formula, symmetry, case, functional, calculated direct band gap [eV]
LuSBr, #59, -, PBE, 2.704
NaLaZr2O6, #121, -, LAK, 4.377
Ba3ZrSn2O9, #123, -, PBE0@PBE, 3.820
BaHfTi2O7, #74, -, LDA, 2.572
In4GaAs2P3, #119, -, r²SCAN, 0.690
BaMg2Bi2, #164, "+2.4% [0001] uniaxial strain, lateral dimensions fixed", LDA, 0.477
KNaNb2O6, #146, -, r²SCAN, 2.798
alpha-NaS, P-62m, -, GW (G0W0@PBE), 3.730